Crystal, Symmetry, System, Theory, Remark, net magnetic moment μ [Bohr magnetons per atom]
Cs₂VBr₄I₂, "I4/mmm, No. 139", -, vdW-DF-C09, "doubtful: the cells may be in different spin or electronic states, so their differences needn't come from the stated change", 0.1
KCo₂S₂, "I4/mmm, No. 139", -, hybrid DFT (HSE06), -, 1.0
NdSCl, P4/nmm, -, revM06, -, 1.0
Mo₃Co₄Sn₂, "P-3m1, No. 164", -, HISS, -, 0.9
TaVS₂Se₂, "R3m, No. 160", -, rMS-RPBEl, -, 0.2
Ta₂FeCu, "P4/mmm, No. 123", -, PBEsol+SOC, -, 0.2
Fe4Pd3Ni, I4/mmm, +0.8% biaxial strain in the (001) plane, DFT (r2SCAN), -, 1.7
MnFe₃Al₄, "P4/mmm, No. 123", -, DFT (LDA), -, 0.4
Hf₄CrCN₄, "I4mm, No. 107", -, DFT (r2SCAN), -, 0.3
CoNi₂Pd₂Cu₃, "P4mm, No. 99", -, DFT (PBEsol), -, 0.4
MoRu₃Co₂, "P-6m2, No. 187", -, PBEsol+SOC, -, 0.4
PVO₄, "Cmcm, No. 63", -, MS1, -, 0.3
Ti₃Ru, "Fm-3m, No. 225", under 10 GPa pressure, DFT (PBEsol), -, 0.0
Fe₆GaCd, "P4/mmm, No. 123", -, LAK, -, 2.0
nickel tungstate, "P2/c, No. 13", +3% strain applied along the [010] axis, mBEEF, -, 0.3
Ta₅VPt₂, "P-4m2, No. 115", antiferromagnetic order between adjacent (100) planes, DFT (PBEsol), -, 0.0